Computed values

Task: estimate the HISS result for oxygen-vacancy–fluorine complex near the interface of an amorphous SiO₂ film on amorphous InGaZnO₄ (d_int = 0.7 Å (in a-InGaZnO₄, from interface #2)) (remark: one site in one model; not checked against measurements).
Answer: energy required to remove the F atom to a free neutral atom at fixed defect charge +1 6.12 eV

Q: What does DFT-HSE06 give for a regular As-As bond with added F near the interface of Al2O3 on As-terminated In0.5Ga0.5As(001) (d = 1.2 Å into In₀.₅Ga₀.₅As, interface 1: upper As-term. In₀.₅Ga₀.₅As(001)/Al₂O₃) (remark: one site in one model; the passivant doesn't stay bonded at the defect; includes a wider rearrangement of the stack; not checked against measurements)?
A: The energy required to remove the F atom to a free neutral atom at fixed defect charge +1 is 4.34 eV, the energy required to remove the F atom to a free neutral atom at fixed defect charge 0 is 4.75 eV, the Eb vs. free F atom (EF = EV of In₀.₅Ga₀.₅As, positive when bound) is 4.85 eV, the Eb vs. free F atom (EF = Ev + Eg/2 in In₀.₅Ga₀.₅As, > 0 if bound) is 5.11 eV and the fluorine binding energy referenced to the isolated atom in the n-type limit (Fermi energy at the CBM of In₀.₅Ga₀.₅As, positive if favorable) is 5.37 eV.

Task: estimate the DFT-HSE06 result for an O vacancy with added F near the interface of Al2O3 on Al0.25Ga0.75N(0001) (a-Al₂O₃/Al₀.₂₅Ga₀.₇₅N(0001) Ga-face, interface 1, 0.8 Å into the a-Al₂O₃) (remark: one site in one model; a nearby site is lower; a lower state of another sort isn't counted; a lower structure may be missing; not checked against measurements).
Answer: Eb vs. free F atom (EF = EV of Al₀.₂₅Ga₀.₇₅N, positive when bound) 3.99 eV and Eb vs. free F atom (EF = Ev + Eg/2 in Al₀.₂₅Ga₀.₇₅N, > 0 if bound) 5.85 eV

Q: What does DFT-HSE06 give for oxygen-vacancy–fluorine complex near the interface of an amorphous HfO₂ film on amorphous InGa₃Zn₂O₈ (d_int = 5.8 Å (in a-HfO₂, from interface #1)) (remark: one site in one model; a lower structure may be missing; not checked against measurements)?
A: The E_bind of F (isolated-atom reference, positive = stable against loss of the atom), EF at the amorphous InGa₃Zn₂O₈ VBM is 2.20 eV, the Eb(F) at EF = midgap of a-InGa₃Zn₂O₈ (vs. free F atom, Eb > 0 means bound) is 3.63 eV and the Eb(F) at EF = EC of a-InGa₃Zn₂O₈ (vs. free F atom, Eb > 0 means bound) is 5.06 eV.

Task: estimate the HISS result for oxygen-vacancy–fluorine complex near the interface of an amorphous HfO₂ film on amorphous In₃GaZn₂O₈ (d_int = 0.5 Å (in a-In₃GaZn₂O₈, from interface #2)) (remark: one site in one model; the defect moves or rebonds away from this site; a lower structure may be missing; not checked against measurements).
Answer: E_bind of F (isolated-atom reference, positive = stable against loss of the atom), EF at the amorphous In₃GaZn₂O₈ VBM 1.82 eV, Eb(F) at EF = midgap of a-In₃GaZn₂O₈ (vs. free F atom, Eb > 0 means bound) 3.42 eV and Eb(F) at EF = EC of a-In₃GaZn₂O₈ (vs. free F atom, Eb > 0 means bound) 5.01 eV

Task: estimate the DFT-HSE06 result for an O vacancy with added F near the interface of orthorhombic Hf0.5Zr0.5O2(100) on amorphous SiO2 (located 0.7 Å inside the orthorhombic Hf₀.₅Zr₀.₅O₂ layer from interface 1) (remark: one site in one model; not checked against measurements).
Answer: energy required to remove the F atom to a free neutral atom at fixed defect charge +1 6.82 eV, energy required to remove the F atom to a free neutral atom at fixed defect charge 0 6.33 eV, binding energy (positive if bound) relative to a free F atom (Fermi level at the VBM of orthorhombic Hf0.5Zr0.5O2) 2.39 eV, binding energy (positive if bound) relative to a free F atom (Fermi level at mid-gap of orthorhombic Hf0.5Zr0.5O2) 5.17 eV and binding energy (positive if bound) relative to a free F atom (Fermi level at the CBM of orthorhombic Hf0.5Zr0.5O2) 6.37 eV

Task: estimate the HISS result for oxygen-vacancy–fluorine complex near the interface of an amorphous HfO₂ film on amorphous InGaZnO₄ (d_int = 1.0 Å (in a-InGaZnO₄, from interface #1)) (remark: one site in one model; includes a wider rearrangement of the stack; not checked against measurements).
Answer: energy required to remove the F atom to a free neutral atom at fixed defect charge +1 6.60 eV

Task: estimate the HISS result for an O vacancy with added F near the interface of amorphous Al2O3 on amorphous In3GaZn2O8 (1.3 Å into the amorphous Al2O3 from interface 1) (remark: one site in one model; a nearby site is lower; a lower state of another sort isn't counted; a lower structure may be missing; not checked against measurements).
Answer: E_bind of F (isolated-atom reference, positive = stable against loss of the atom), EF at the amorphous In₃GaZn₂O₈ VBM 3.20 eV, Eb(F) at EF = midgap of a-In₃GaZn₂O₈ (vs. free F atom, Eb > 0 means bound) 4.79 eV and Eb(F) at EF = EC of a-In₃GaZn₂O₈ (vs. free F atom, Eb > 0 means bound) 6.39 eV

Q: What does HISS give for Al_Ga-F complex near the a-Al₂O₃/a-InGaZnO₄ interface (d_int = 2.2 Å (in a-InGaZnO₄, from interface #1)) (remark: one site in one model; not checked against measurements)?
A: The energy required to remove the F atom to a free neutral atom at fixed defect charge 0 is 1.99 eV.

Task: estimate the HISS result for a Si dangling bond (backed by three Si, a centre of the Pb family) with added F near the interface of SiO₂ on (001)-oriented Si (structure model 3) (z = 0.9 Å into Si, with z = 0 at interface 1) (remark: one site in one model; the site was built around H, so may be tight; a lower structure may be missing; not checked against measurements).
Answer: energy required to remove the F atom to a free neutral atom at fixed defect charge 0 5.72 eV, binding energy referenced to a single F atom in vacuum (p-type limit with EF at the Si VBM, positive for exothermic binding) 5.64 eV, BE relative to gas-phase atomic F (EF = (EC + EV)/2 of Si, positive = favorable binding) 5.72 eV and Eb vs. free F atom (EF = EC of Si, positive if bound) 5.51 eV

Q: What does HISS give for oxygen-vacancy–fluorine complex near the interface of an amorphous Al₂O₃ film on amorphous InGaZn₄O₇ (d_int = 1.9 Å (in a-Al₂O₃, from interface #1)) (remark: one site in one model; a lower structure may be missing; not checked against measurements)?
A: The E_bind of F (isolated-atom reference, positive = stable against loss of the atom), EF at the amorphous InGaZn₄O₇ VBM is 2.00 eV, the Eb(F) at EF = midgap of a-InGaZn₄O₇ (vs. free F atom, Eb > 0 means bound) is 3.70 eV and the Eb(F) at EF = EC of a-InGaZn₄O₇ (vs. free F atom, Eb > 0 means bound) is 5.39 eV.

Task: estimate the DFT-r2SCAN result for a Si dangling bond (backed by two Si and one Ge) with added F near the interface of HfO2/SiO2 on Si0.75Ge0.25(001) strained to Si (interface 1 (upper (001) face of Si₀.₇₅Ge₀.₂₅ under SiO₂), 0.5 Å into Si₀.₇₅Ge₀.₂₅) (remark: one site in one model; the site was built around H, so may be tight; a lower structure may be missing; not checked against measurements).
Answer: energy required to remove the F atom to a free neutral atom at fixed defect charge 0 5.80 eV, Eb vs. free F atom (EF = EV of Si₀.₇₅Ge₀.₂₅, positive when bound) 5.80 eV, Eb vs. free F atom (EF = Ev + Eg/2 in Si₀.₇₅Ge₀.₂₅, > 0 if bound) 5.80 eV and fluorine binding energy referenced to the isolated atom in the n-type limit (Fermi energy at the CBM of Si₀.₇₅Ge₀.₂₅, positive if favorable) 5.57 eV

Q: What does HISS give for a complex of added fluorine and a trivalent carbon center (back-bonded to three Si) near the interface in SiO₂-covered polar-face 4H-SiC (at a depth of 0.9 Å in 4H-SiC, measured from interface 2 between its C face (0001̄) and SiO₂) (remark: one site in one model; the site was built around H, so may be tight; a lower structure may be missing; not checked against measurements)?
A: The energy required to remove the F atom to a free neutral atom at fixed defect charge 0 is 3.56 eV, the F binding energy Eb (vs. free atom, positive = bound, EF at the 4H-SiC VBM) is 3.56 eV, the F binding energy relative to the gas-phase atom (positive when bound, EF midway between the VBM and CBM of 4H-SiC) is 3.56 eV and the binding energy relative to an isolated F atom with the Fermi level at the conduction band minimum of 4H-SiC (positive = bound) is 2.19 eV.

Q: What does HISS give for an O vacancy with added F near the interface of amorphous HfO2 on amorphous InGaZn4O7 (5.4 Å into the amorphous HfO2 from interface 1) (remark: one site in one model; the defect moves or rebonds away from this site; a lower structure may be missing; not checked against measurements)?
A: The E_bind of F (isolated-atom reference, positive = stable against loss of the atom), EF at the amorphous InGaZn₄O₇ VBM is 1.01 eV, the Eb(F) at EF = midgap of a-InGaZn₄O₇ (vs. free F atom, Eb > 0 means bound) is 2.71 eV and the Eb(F) at EF = EC of a-InGaZn₄O₇ (vs. free F atom, Eb > 0 means bound) is 4.40 eV.

Q: What does HISS give for a silicon dangling bond with three silicon neighbors after fluorine addition, close to the interface of Al₂O₃ with Si(001) (bottom interface Si(001)/Al₂O₃, no. 2, 0.6 Å on the Si side) (remark: one site in one model; the site was built around H, so may be tight; a lower structure may be missing; not checked against measurements)?
A: The energy required to remove the F atom to a free neutral atom at fixed defect charge 0 is 5.87 eV, the binding energy referenced to a single F atom in vacuum (p-type limit with EF at the Si VBM, positive for exothermic binding) is 5.74 eV, the BE relative to gas-phase atomic F (EF = (EC + EV)/2 of Si, positive = favorable binding) is 5.87 eV and the Eb vs. free F atom (EF = EC of Si, positive if bound) is 5.57 eV.

Task: estimate the HISS result for near-interfacial V_O (F added) in HfO₂/Si(001) (0.3 Å into the amorphous HfO2 from interface 1, the upper (001) face of Si against HfO2) (remark: one site in one model; the defect moves or rebonds away from this site; a nearby site is lower; not checked against measurements).
Answer: energy required to remove the F atom to a free neutral atom at fixed defect charge 0 4.16 eV, binding energy referenced to a single F atom in vacuum (p-type limit with EF at the Si VBM, positive for exothermic binding) 5.99 eV, BE relative to gas-phase atomic F (EF = (EC + EV)/2 of Si, positive = favorable binding) 5.29 eV and Eb vs. free F atom (EF = EC of Si, positive if bound) 4.58 eV